DFT results

When monoclinic Sn2GeSiC2N8 [No. 6] is calculated with PBE+D3 (remark: doubtful: it includes the strain energy of another functional's geometry), the mixing energy relative to Sn2GeSi3N8 and Sn2GeC3N8 in the Pm structure is 18.61 meV atom⁻¹.